Computed values

r2SCAN molecular dynamics gives one impact of a neutral 35 eV Ar atom on Si(100)-(2×1), with one Br on each dimer atom (incident along the normal, aimed at a point 0.1 Å from the highest Si atom, on a line that passes 0.77 Å from Br 2.1 Å above the top and 0.10 Å from Si at the top, slab at 0 K, depths below the host's highest atom, negative above it) (remark: one trajectory, not a mean) a gain in potential energy (at 32.4 fs) of 4.97 eV, a gain in potential energy (at 41 fs) of 6.91 eV, a gain in potential energy (at 69.5 fs) of 4.66 eV, a gain in potential energy (at 82.8 fs) of 8.68 eV, a gain in potential energy (at 95.6 fs) of 11.95 eV and a gain in potential energy (at 122.6 fs) of 13.61 eV.